DFT results

crystal, case, functional, remark, C_Q (e²qQ/h) of ⁶⁷Zn [MHz]
amorphous InGaZnO4, "Zn atom (bonded to 4 O; 3.10 Å from the defect) at interstitial H (charge -1; as a hydroxyl; nearest metals Zn at 2.2 Å, Zn at 2.4 Å, In at 2.8 Å, Ga at 2.9 Å and Zn at 3.1 Å)", HSE06 on r2SCAN geometries, "such values missed their lab check; a learned potential made the glass; metals trap two of the electrons, and in HSE06 such forms are almost never as stable as charge +1; includes a lasting rearrangement of the glass", 21.1